Relaxed structures from a DFT study of Ga on As's site next to Zn on Ga's site in GaAs (F-43m)

They can include metastable forms and reference structures, such as a clean host or a free molecule. Learned potentials proposed many of the starting structures, and made any amorphous part.

A periodic cell (As127Ga128Zn, net moment 1 μB), relaxed in r2SCAN:
256
Lattice="-11.3357 11.3357 11.3357 11.3357 -11.3357 11.3357 11.3357 11.3357 -11.3357" pbc="T T T"
Zn 11.131 11.134 -11.133
Ga 11.367 8.518 -8.517
Ga 8.521 11.368 -8.515
As 7.088 7.087 -7.086
As 12.756 7.085 -7.084
As 9.93 9.928 -7.102
As 7.087 12.756 -7.084
Ga 5.668 5.668 -5.667
Ga 11.333 5.67 -5.669
Ga 8.51 8.509 -5.68
Ga 5.671 11.335 -5.67
Ga 5.669 16.998 -5.669
As 12.751 4.252 -4.251
As 9.914 7.085 -4.254
As 7.088 9.917 -4.255
As 12.751 9.917 -4.251
As 4.253 12.752 -4.253
As 7.067 4.243 -4.243
As 4.248 7.079 -4.247
As 7.084 15.585 -4.246
Ga 5.64 2.824 -2.823
Ga 11.332 2.835 -2.834
Ga 17.004 2.832 -2.831
Ga 2.839 5.659 -2.817
Ga 8.493 5.666 -2.837
Ga 14.168 5.666 -2.832
Ga 5.669 8.5 -2.837
Ga 11.333 8.5 -2.835
Ga 2.836 11.336 -2.835
Ga 8.502 11.335 -2.835
Ga 5.666 14.169 -2.832
Ga 2.834 17.002 -2.835
Ga 1.59 1.541 -1.54
As 7.076 1.416 -1.416
As 12.75 1.417 -1.416
As 18.424 1.418 -1.417
As 4.232 4.237 -1.384
As 15.586 4.25 -1.417
As 9.913 4.251 -1.42
As 1.418 7.086 -1.413
As 7.083 7.085 -1.417
As 12.751 7.084 -1.418
As 4.252 9.919 -1.419
As 9.919 9.918 -1.418
As 1.418 12.753 -1.417
As 7.086 12.752 -1.417
As 4.251 15.585 -1.416
As 1.419 18.419 -1.42
Ga 5.644 0.007 -0.006
Ga 11.333 -0.001 0.002
Ga 17.01 0 0.001
Ga 8.495 2.833 -0.002
Ga 14.171 2.828 -0.003
Ga 19.821 2.846 0.01
Ga 0.004 5.679 0.015
Ga 5.665 5.67 0.005
Ga 11.333 5.665 -0.004
Ga 16.996 5.672 0.001
Ga 2.836 8.504 0.002
Ga 8.502 8.502 -0.002
Ga 14.166 8.502 -0.001
Ga 0.001 11.338 0.002
Ga 5.667 11.336 -0.002
Ga 2.832 14.172 0.001
Ga 0.002 17.007 -0.001
Ga 2.768 2.862 0.093
As 1.475 -1.404 1.405
As 7.073 -1.412 1.413
As 12.754 -1.418 1.419
As 18.445 -1.407 1.408
As 4.259 1.431 1.441
As 9.914 1.415 1.414
As 15.589 1.415 1.417
As -1.398 1.476 1.409
As 12.75 4.24 1.406
As 7.085 4.252 1.419
As -1.422 7.093 1.424
As 4.253 7.092 1.423
As 9.917 7.083 1.413
As 15.582 7.087 1.415
As 1.416 9.92 1.417
As 7.085 9.92 1.414
As -1.417 12.755 1.418
As 4.248 12.751 1.415
As 1.415 15.587 1.419
As -1.406 18.438 1.409
As 4.261 18.408 1.42
As 1.412 4.313 1.488
Ga 5.666 -2.834 2.834
Ga 11.334 -2.834 2.835
Ga 17.02 -2.825 2.826
Ga 2.851 0.003 2.847
Ga 8.495 0 2.831
Ga 14.172 -0.001 2.834
Ga 5.677 2.84 2.849
Ga 11.334 2.828 2.829
Ga 17.002 2.834 2.835
Ga -2.836 5.671 2.839
Ga 8.502 5.668 2.833
Ga 14.169 5.651 2.817
Ga -0.001 8.508 2.84
Ga 5.67 8.507 2.835
Ga 11.335 8.497 2.828
Ga -2.834 11.338 2.835
Ga 2.83 11.338 2.834
Ga 8.502 11.334 2.829
Ga -0.002 14.172 2.837
Ga 5.664 14.17 2.829
Ga -2.826 17.017 2.827
Ga 2.836 17.002 2.835
Ga -0.005 2.859 2.86
Ga 2.841 5.71 2.876
As 9.918 -1.415 4.249
As 15.593 -1.419 4.248
As 12.753 1.415 4.249
As 9.917 4.242 4.245
As 15.585 4.248 4.249
As 7.083 7.083 4.249
As 12.748 7.057 4.224
As 4.246 9.921 4.25
As 9.914 9.913 4.243
As 7.078 12.748 4.242
As 7.087 -4.252 4.253
As 12.757 -4.253 4.254
As 4.261 -1.419 4.264
As 1.418 1.421 4.253
As 7.091 1.415 4.261
As -1.424 4.267 4.273
As 4.254 4.257 4.26
As -4.253 7.087 4.253
As 1.413 7.112 4.279
As -1.419 9.924 4.254
As -4.253 12.754 4.251
As 1.415 12.754 4.253
As -1.422 15.591 4.251
As 4.251 15.584 4.253
Ga 14.176 8.461 5.626
Ga 8.489 14.175 5.65
Ga 5.666 -5.667 5.668
Ga 11.331 -5.667 5.668
Ga 2.836 -2.834 5.67
Ga 8.502 -2.831 5.666
Ga 14.175 -2.835 5.669
Ga 0.002 0.002 5.665
Ga 5.673 0 5.676
Ga 11.336 0.001 5.667
Ga -2.835 2.836 5.674
Ga 2.834 2.836 5.67
Ga 8.506 2.833 5.673
Ga 14.169 2.832 5.667
Ga -0.001 5.679 5.681
Ga 5.669 5.67 5.675
Ga 11.334 5.655 5.658
Ga -2.834 8.504 5.669
Ga 2.833 8.519 5.686
Ga 8.499 8.497 5.665
Ga -0.003 11.34 5.672
Ga 5.661 11.336 5.664
Ga 11.339 11.321 5.658
Ga -2.842 14.174 5.671
Ga 2.833 14.169 5.671
As 12.748 9.848 7.023
As 7.086 -7.085 7.086
As 12.752 -7.1 7.101
As 4.251 -4.253 7.088
As 9.922 -4.248 7.087
As 7.09 -1.417 7.091
As 12.755 -1.416 7.083
As -1.416 1.415 7.085
As 4.251 1.417 7.087
As 9.923 1.416 7.089
As 7.084 4.246 7.087
As 12.753 4.248 7.084
As 1.417 4.253 7.088
As -1.419 7.092 7.094
As 4.249 7.087 7.089
As 9.912 7.064 7.07
As 15.589 7.077 7.079
As -4.251 9.918 7.084
As 1.414 9.93 7.097
As 7.073 9.914 7.073
As 9.897 12.737 7.062
As -1.422 12.756 7.086
As 4.251 12.754 7.087
Ga 11.247 -8.482 8.482
Ga 8.489 -5.649 8.497
Ga 5.664 -2.829 8.502
Ga 11.341 -2.831 8.505
Ga 2.832 0 8.5
Ga 8.505 0.002 8.506
Ga 0.001 2.832 8.501
Ga 5.666 2.832 8.504
Ga 11.337 2.836 8.504
Ga -2.83 5.664 8.504
Ga 2.833 5.669 8.504
Ga 8.5 5.662 8.5
Ga -5.659 8.488 8.497
Ga -0.002 8.507 8.509
Ga 5.667 8.501 8.503
Ga 11.331 8.477 8.477
Ga -2.84 11.338 8.503
Ga 2.835 11.34 8.509
Ga 8.486 11.326 8.49
As 9.897 -7.061 9.935
As 7.078 -4.242 9.924
As 4.248 -1.414 9.921
As 9.922 -1.416 9.92
As 1.418 1.417 9.919
As 7.086 1.418 9.921
As -1.413 4.248 9.92
As 4.253 4.253 9.92
As 9.92 4.251 9.921
As -4.245 7.076 9.921
As 1.418 7.087 9.921
As 7.087 7.085 9.916
As -7.077 9.896 9.905
As -1.421 9.922 9.922
As 4.254 9.92 9.922
As 9.938 9.927 9.861
Ga 8.502 -2.828 11.338
Ga 0.001 -0.001 11.335
Ga 5.667 0.003 11.336
Ga -2.831 2.83 11.335
Ga 2.836 2.836 11.336
Ga 8.502 2.836 11.337
Ga -5.662 5.661 11.337
Ga 0.001 5.669 11.336
Ga 5.671 5.67 11.337
Ga -8.485 8.489 11.333
Ga -2.84 8.506 11.336
Ga 2.837 8.502 11.338
Ga 8.521 8.515 11.304
As 7.073 -7.073 12.758
As 1.416 -1.417 12.752
As 7.085 -1.413 12.752
As -1.414 1.416 12.752
As 4.252 1.42 12.754
As -4.246 4.245 12.754
As 1.42 4.254 12.753
As 7.088 4.256 12.755
As -1.418 7.087 12.752
As 4.257 7.089 12.755
Ga 5.67 -2.834 14.165
Ga 2.836 -0.001 14.168
Ga 0.006 2.832 14.168
Ga 5.669 2.838 14.172
Ga -2.834 5.671 14.167
Ga 2.84 5.668 14.171
As 4.253 -1.422 15.58
As 1.418 1.414 15.586
As -1.413 4.25 15.584
As 4.248 4.248 15.593
Ga 5.665 -0.004 17.002
Ga 2.839 2.818 17.013
As 4.232 1.385 18.436
Ga 2.768 -0.092 19.81

A periodic cell (As127Ga128Zn, charge -1), relaxed in r2SCAN:
256
Lattice="-11.3357 11.3357 11.3357 11.3357 -11.3357 11.3357 11.3357 11.3357 -11.3357" pbc="T T T"
Ga 11.334 8.501 -8.501
As 12.75 7.083 -7.083
As 9.915 9.915 -7.086
As 7.104 12.772 -7.087
Ga 11.332 5.665 -5.666
Ga 8.493 8.498 -5.669
Ga 14.171 8.498 -5.671
Ga 11.334 11.331 -5.673
Ga 5.692 11.359 -5.67
As 7.068 4.258 -4.258
As 12.75 9.909 -4.259
As 9.918 12.747 -4.258
As 12.751 4.249 -4.249
As 18.417 4.246 -4.246
As 9.913 7.081 -4.25
As 7.085 9.919 -4.249
As 4.255 12.755 -4.246
Ga 5.666 2.834 -2.835
Ga 11.335 2.83 -2.83
Ga 17.001 2.834 -2.834
Ga 8.493 5.661 -2.835
Ga 14.169 5.669 -2.834
Ga 5.659 8.494 -2.842
Ga 11.332 8.497 -2.836
Ga 8.501 11.331 -2.835
Ga 2.831 11.359 -2.809
Ga 5.667 14.171 -2.834
As 1.417 1.417 -1.417
As 7.087 1.414 -1.414
As 12.757 1.416 -1.416
As 18.423 1.419 -1.419
As 9.915 4.244 -1.414
As 4.242 4.258 -1.432
As 15.585 4.254 -1.416
As 7.084 7.083 -1.417
As 12.75 7.083 -1.416
As 4.252 9.919 -1.416
As 9.918 9.915 -1.417
As 7.082 12.749 -1.419
As 1.414 12.772 -1.397
As 4.247 15.587 -1.416
As 1.417 18.422 -1.416
Ga 0.003 0 0
Ga 5.685 -0.011 0.011
Ga 11.376 -0.022 0.021
Ga 17.007 0.002 -0.003
Ga 2.84 2.834 -0.008
Ga 8.512 2.816 0.011
Ga 14.173 2.836 0
Ga 5.666 5.661 -0.008
Ga 11.334 5.664 0
Ga 16.992 5.671 0.012
Ga 2.832 8.498 -0.008
Ga 8.501 8.497 0
Ga 14.163 8.503 0.005
Ga 5.666 11.331 0
Ga 11.332 11.335 -0.001
Ga 2.83 14.18 0.012
Ga 8.498 14.165 -0.003
Ga -0.002 17.009 0.005
Ga 5.665 16.999 0
As 1.418 -1.419 1.418
As 7.109 -1.429 1.429
As 12.816 -1.433 1.433
As 18.42 -1.417 1.417
As -1.414 1.416 1.417
As 4.257 1.414 1.414
As 9.93 1.392 1.429
As 15.599 1.432 1.413
As 1.42 4.25 1.412
As 7.087 4.244 1.414
As 12.75 4.248 1.418
As -1.414 7.086 1.414
As 4.251 7.081 1.412
As 9.919 7.083 1.418
As 15.577 7.087 1.426
As 1.415 9.915 1.414
As 7.084 9.915 1.417
As 4.243 12.747 1.417
As -1.418 12.752 1.42
As 1.414 15.595 1.426
As 7.069 15.573 1.413
As -1.421 18.421 1.421
Zn 11.129 -2.629 2.628
Ga 5.677 -2.839 2.838
Ga 16.988 -2.831 2.831
Ga 2.837 -0.001 2.833
Ga 14.197 0.011 2.836
Ga 19.837 0 2.831
Ga 0.003 2.835 2.831
Ga 5.671 2.83 2.834
Ga 11.339 2.824 2.838
Ga 17.012 2.842 2.832
Ga -2.83 5.673 2.833
Ga 2.835 5.665 2.831
Ga 8.501 5.664 2.833
Ga 14.165 5.665 2.838
Ga 0 8.501 2.833
Ga 5.665 8.497 2.831
Ga 11.336 8.503 2.835
Ga -2.835 11.336 2.838
Ga 2.828 11.331 2.833
Ga 8.5 11.335 2.831
Ga -0.004 14.171 2.838
Ga 5.659 14.16 2.832
Ga 2.835 17.007 2.838
Ga 8.522 -0.022 2.875
As 18.41 -4.25 4.25
As 4.253 -1.419 4.249
As 1.418 1.416 4.249
As 4.252 4.249 4.25
As 9.919 4.248 4.249
As -1.408 4.259 4.249
As 1.418 7.083 4.25
As 7.085 7.083 4.249
As 4.242 9.909 4.249
As 9.921 9.922 4.25
As 7.065 12.732 4.248
As 7.089 -4.255 4.255
As 9.934 -1.433 4.315
As 15.622 -1.375 4.261
As 7.085 1.415 4.256
As 12.756 1.412 4.255
As 15.586 4.25 4.252
As -4.251 7.086 4.252
As 12.753 7.086 4.253
As -1.416 9.917 4.253
As -4.252 12.753 4.252
As 1.414 12.751 4.252
As -1.423 15.585 4.255
As 4.251 15.586 4.252
Ga 12.892 -4.391 4.391
Ga 11.257 -5.618 5.618
Ga 14.119 -2.756 5.618
Ga 5.672 -5.669 5.669
Ga 16.969 -5.659 5.659
Ga 8.489 -2.836 5.696
Ga 5.665 0 5.672
Ga 11.337 0.011 5.696
Ga -2.822 2.844 5.665
Ga 2.832 2.834 5.668
Ga 8.501 2.836 5.672
Ga 14.17 2.829 5.669
Ga 0.003 5.671 5.67
Ga 5.667 5.669 5.668
Ga 11.339 5.665 5.664
Ga -2.834 8.503 5.672
Ga 2.829 8.498 5.67
Ga 8.505 8.503 5.662
Ga -5.669 11.343 5.674
Ga -0.002 11.335 5.672
Ga 5.656 11.323 5.665
Ga 8.478 14.144 5.665
Ga -2.842 14.17 5.674
Ga 2.833 14.17 5.667
As 12.715 -7.06 7.06
As 4.251 -4.252 7.085
As 9.875 -4.262 7.121
As 15.561 -4.214 7.06
As 7.069 -1.413 7.098
As 12.762 -1.375 7.121
As 4.247 1.416 7.084
As 9.914 1.432 7.098
As -4.251 4.252 7.082
As 1.417 4.25 7.085
As 7.085 4.254 7.084
As 12.753 4.25 7.085
As -7.084 7.086 7.087
As -1.416 7.086 7.088
As 4.25 7.084 7.085
As 9.927 7.087 7.077
As -4.249 9.922 7.091
As 1.415 9.917 7.088
As 7.089 9.919 7.078
As -1.421 12.749 7.091
As 4.249 12.752 7.082
As 9.917 12.752 7.087
Ga 11.342 -8.494 8.494
Ga 8.478 -5.665 8.527
Ga 14.16 -5.659 8.468
Ga 5.659 -2.833 8.512
Ga 11.332 -2.831 8.487
Ga 2.83 -0.013 8.491
Ga 8.498 0.002 8.506
Ga -0.002 2.824 8.494
Ga 5.667 2.834 8.5
Ga 11.333 2.842 8.512
Ga -2.835 5.663 8.5
Ga 2.835 5.666 8.506
Ga 8.513 5.671 8.491
Ga 14.168 5.667 8.501
Ga -5.665 8.501 8.506
Ga 0.004 8.497 8.511
Ga 5.677 8.503 8.494
Ga 11.339 8.505 8.5
Ga -8.496 11.343 8.501
Ga -2.824 11.325 8.52
Ga 2.837 11.336 8.5
Ga 8.505 11.336 8.501
As 9.917 -7.087 9.919
As 7.065 -4.249 9.939
As 12.751 -4.25 9.909
As 4.243 -1.417 9.924
As 9.918 -1.417 9.919
As 1.414 1.397 9.899
As 7.082 1.419 9.922
As -1.422 4.237 9.904
As 4.255 4.246 9.916
As 9.918 4.257 9.924
As -4.25 7.08 9.92
As 1.42 7.081 9.924
As 7.104 7.087 9.899
As -7.079 9.922 9.922
As -1.406 9.906 9.943
As 4.264 9.923 9.904
As 9.921 9.919 9.919
Ga 8.505 -8.501 11.336
Ga 11.339 -5.667 11.328
Ga 8.5 -2.831 11.337
Ga 5.666 0 11.34
Ga 11.332 0 11.337
Ga 2.831 2.808 11.312
Ga 8.501 2.835 11.34
Ga 0.001 5.639 11.324
Ga 5.692 5.67 11.312
Ga -8.499 8.503 11.336
Ga 2.862 8.5 11.324
Ga 8.502 8.504 11.335
Ga -2.813 8.46 11.357
As 1.427 4.214 12.71
As 4.287 7.074 12.71
As 7.089 -7.078 12.752
As 1.415 -1.414 12.756
As 7.084 -1.417 12.756
As -1.418 1.416 12.752
As 4.252 1.416 12.752
As 7.085 4.249 12.752
As -1.402 7.02 12.769
As -7.083 7.086 12.754
Ga 2.783 5.718 14.092
Ga 5.665 -2.831 14.174
Ga 2.832 0.008 14.173
Ga -0.004 2.848 14.167
Ga 5.659 2.841 14.177
Ga -2.846 5.639 14.172
Ga 8.493 5.669 14.173
As 4.226 4.275 15.55
As 4.251 -1.412 15.591
As 1.415 1.427 15.585
As -1.46 4.214 15.597
Ga 5.667 -5.668 17.002
Ga 2.835 -2.831 17.006
Ga 0.003 0.008 17.002
Ga 2.824 2.868 16.994
As 1.42 -1.412 18.421
As 4.242 1.432 18.413
